Calculated properties

bare Ru(0001), C atom (in C5H16NSi2; bonded to 3 H and Si; one of 5 alike) of reacted SiMe3(NHSiMe3) (split into C5H16NSi2 (on Ru) and CH3 (on Ru)), coverage 0.99 per nm² / r2SCAN ΔSCF on r2SCAN+rVV10 geometries (remark: its lab check passed, but had no case like this; other products may be lower) / C 1s core-electron binding energy (CEBE) from E_F on a scale anchored to one measured line 283.98 eV
reaction Si2H6* → 2 SiH3* on Si-terminated tetragonal MoSi2(112) precovered with 16.9 Si per nm², 1.24 nm² cell / RPBE//rev-vdW-DF2 (remark: the surface itself rearranges; the layer rearranges into a lower form than its reference; the layer has a lower arrangement that the search missed; counts from the reactant's rearranged layer) / E_TS − E(separately adsorbed products) 2.66 eV